- Ru8GeSi7 (Pm-3m, #221): DFT (PBEsol) ρ_calc 8.97 g/cm^3, decomposition energy ΔEd (compound minus competing phases) 11 meV atom⁻¹, density of states at the Fermi level 0.14 per eV per atom
- CdZnTe2 (R3m): r2SCAN+rVV10 magnetization M 0.00 Bohr magnetons per atom